DFT results

## zinc-blende ZnS, start: r²SCAN
G0W0@r2SCAN results
lowest direct r2SCAN+G0W0 bandgap: 3.75 eV
energy of the minimum direct gap above Eg in r²SCAN-based G₀W₀: 0.00 eV
experimental value: band gap 3.68 eV (zincblende, 300 K)

## monoclinic MnFe2InO4(OH)4 (space group P2_1, #4)
r2SCAN meta-GGA results
maximum local moment m_max: 3.81 μ_B
Js: 0.00 T
ferromagnetic stabilization energy relative to the lowest competing magnetic order: -184 meV per magnetic atom

## tetragonal ordered Rb0.5K1.5Se (space group P4_2/mcm, #132)
HSE06 hybrid DFT results
volume: 39.5 Å3/atom

## orthorhombic ReCoB (space group Pnma, #62)
DFT (PBE) results
bulk elastic modulus: 349 GPa

## monoclinic Mg2TaN3 (space group C2/c, #15)
HSE06 hybrid DFT results
computed electronic band gap: 1.62 eV

## monoclinic Na5Rh2RuO8 (space group C2/m, #12)
r2SCAN meta-GGA results
volume: 10.9 Å3/atom

## orthorhombic Co4Pt (space group Pnma, #62)
DFT (PBE) results
theoretical density: 11.92 g/cm³
formation energy ΔEcp relative to the most competing phases: 39 meV/atom
atomization energy per atom: 5.16 eV/atom
density of states at the Fermi level: 1.14 per eV per atom

## tetragonal K2La2O2Br5 (space group I4/mmm, #139)
HSE06 hybrid DFT results
computed electronic band gap: 2.39 eV

## half-Heusler ErPdBi
DFT (PBE) results
remark: 4f moments left out
magnetization M: 0.00 μ_B/atom

## NbO2I (space group Pnma)
r2SCAN meta-GGA results
theoretical density: 5.22 g/cm³
formation energy ΔEcp relative to the most competing phases: -16 meV/atom
atomization energy per atom: 5.55 eV/atom

## rock-salt zirconium monosulfide (space group Fm-3m, #225)
r2SCAN+rVV10 results
theoretical density: 5.79 g/cm³
atomization energy per atom: 6.14 eV/atom
density of states at the Fermi level: 0.648 per eV per atom

## Mg2Al2Se5 (space group C2)
HSE06 hybrid DFT results
computed electronic band gap: 3.22 eV

## orthorhombic Mn3Fe2B2 (space group Amm2, #38)
r2SCAN meta-GGA results
magnetization M: 0.31 μ_B/atom

## NaMn3Fe2S6 (space group C2)
r2SCAN meta-GGA results
magnetization M: 0.50 μ_B/atom

## hexagonal RbPtP (space group P6_3/mmc, #194)
r2SCAN+rVV10 results
theoretical density: 6.89 g/cm³
formation energy ΔEcp relative to the most competing phases: 132 meV/atom
atomization energy per atom: 4.06 eV/atom
density of states at the Fermi level: 0.73 per eV per atom

## rhombohedral Ba2Pt (space group R-3m, #166)
r2SCAN meta-GGA results
formation enthalpy: -0.72 eV/atom